Computed values

r2SCAN+SOC gives Y₂Mn₂C₃ (yttrium manganese carbide) [#12] a magnetic anisotropy constant of 0.18 MJ/m³. r2SCAN+SOC gives CrFe₂C (chromium iron carbide) [#62] a magnetic anisotropy constant of 0.042 MJ/m³ and a magnetic anisotropy energy of 0.0035 meV per magnetic atom. r2SCAN+SOC gives V₄CrGa intermetallic [#12] a magnetic anisotropy constant of 0.12 MJ/m³ and a magnetic anisotropy energy of 0.013 meV per magnetic atom. r2SCAN+SOC gives Zr₃Co₇Cu₂ intermetallic [#166] a magnetic anisotropy constant of -0.25 MJ/m³ and a magnetic anisotropy energy of -0.036 meV per magnetic atom. r2SCAN+SOC predicts that Ti₄NbCo intermetallic [#12] has a magnetic anisotropy constant of 0.030 MJ/m³ and a magnetic anisotropy energy of 0.018 meV per magnetic atom.